{"compound": "monoclinic O7 Sc2 Ti2(010) surface", "space_group": "C2/m", "system": "Sc-terminated, with 2 O beneath, from the bulk band edges", "method": "r2SCAN", "IP [eV]": 7.03}